La,F-codoped polar orthorhombic HfO2 (Pca2₁) with La on 3.12% of cation sites and F on 1.56% of anion sites, at zero stress, single quasirandom Hf31LaO63F supercell without domain walls, tensor axes: 1 long axis, 3 along P (P = 0 in fluorite)
functional: r2SCAN+rVV10
clamped-ion piezoelectric constant e33: 0.60 C/m²
internal-strain part of the piezoelectric constant e33: -2.05 C/m²
clamped-ion elastic constant C33: 444 GPa

gaseous In(AsH3)⁺, singlet, cation of: (arsine)indium
functional: ωB97X-D3(BJ)
zero-point energy: 0.650 eV
lowest harmonic wavenumber: 121 cm-1
highest harmonic wavenumber: 2354 cm-1

Ge-site P-doped Si3Ge (P-4m2, P/(P+Ge) = 3.12%, N_P = 3.8×10²⁰ cm⁻³), ordered alloy, periodically repeated neutral dopants, lattice constants fixed at the undoped r2SCAN values, no SOC
functional: LAK on r2SCAN geometries
remark: not checked against measurements
Fermi level above the conduction band edge (undoped host with as many electrons in rigid bands): 0.268 eV
density of states at the Fermi level (undoped host with as many electrons in rigid bands): 3.2e+21 per eV per cm³

bare monoclinic HfO2(-111), N atom (bonded to 2 C and Hf, and to Hf of the surface; one of 2 alike) of intact adsorbed Hf(NMe2)4, coverage 0.76 per nm²
functional: r2SCAN on r2SCAN+rVV10 geometries
Bader charge of N (ground state): -1.31 e
Bader charge of N (with the core hole, counting its charge): -1.22 e
adsorbate's gain of Bader electrons with the core hole (which overstates the charge transfer): 0.21
range of the initial-state N 1s shifts over the like atoms (highest less lowest): 0.34 eV

the aqueous cleavage of the Ge-S bond of GeH2(OH)-SGeH3 (a cluster model of GeS2) by OH⁻, 3 further explicit waters, etchant at 1 mol/L, associative path
functional: LC-ωPBE-D3(BJ)/SMD//B3LYP-D4
remark: this method missed its lab check; no saddle was found, so a constrained structure stands in for it
Gibbs energy of the second transition state relative to the separated reactants (Ge-S breaks, 25 °C): 50.6 kJ/mol

ZnF adsorbed on Ru(0001)
functional: rev-vdW-DF2
net Bader charge on the adsorbate: -0.02 e
work function change on adsorption (one adsorbate per 1.02 nm²): 0.98 eV
highest harmonic wavenumber of the adsorbate: 618 cm-1

amorphous In-Ga-Zn oxide (In:Ga:Zn = 1:3:6), O vacancy (charge +1; the missing O was bonded to 2 Ga and 2 Zn; nearest metals Ga at 1.8 Å, Zn at 1.9 Å, Ga at 2.4 Å, Zn at 2.4 Å and Ga at 3.5 Å)
functional: HSE06 on r2SCAN geometries
remark: not checked against measurements; a learned potential made the glass; this form is never the stable one in HSE06
standard deviation of the whole ESR pattern from In, Ga and H hyperfine splittings: 102.5 mT
standard deviation of the whole ESR pattern from In, Ga and H hyperfine splittings (without the nucleus that adds most): 2.6 mT
participation ratio of the spin (as a share of a cell of about 150 atoms): 0.032

SnO2 (tetragonal, P42/mnm) with 6.25% As occupancy of the Sn site (1.7×10²¹ cm⁻³), neutral dopants in a periodic supercell, undoped r2SCAN lattice parameters, without SOC
functional: LAK on r2SCAN geometries
remark: not checked against measurements
number of free electrons per dopant: 1